Computed values

| crystal | symmetry | functional | remark | E_f [eV/atom] | experimental value |
|---|---|---|---|---|---|
| Cl6Cs3In | R-3, no. 148 | BLYP | - | -1.75 | - |
| AgCs4Cu3 | Pmm2, no. 25 | HSE06 | - | 0.26 | - |
| CN5Ti6 | P-3m1, no. 164 | r2SCAN | - | -1.81 | - |
| Al4S2SeTe | R3m, no. 160 | r2SCAN+D3(BJ) | - | -0.78 | - |
| AlCuHf | P4/nmm, no. 129 | HSE06 | - | -0.26 | - |
| Cd2ZnSe3 | Cc | r2SCAN+rVV10 | - | -0.75 | - |
| RbCl | R3m | BLYP | - | -2.18 | RbCl (Fm-3m): formation enthalpy -435.4 kJ/mol (298 K) |
| CsRbSiH6 | F-43m | OFR2 | - | -0.25 | - |
| Sn2SiGe2 | R3m | PBEsol | - | 0.08 | - |
| SSe3Si2 | Fmm2, no. 42 | LDA | doubtful: it includes the strain energy of another functional's geometry | 0.10 | - |
| CuMg4Pd | I422, no. 97 | HSE06 | - | -0.38 | - |
| AlN4NbW2 | P3m1, no. 156 | r2SCAN | - | -0.63 | - |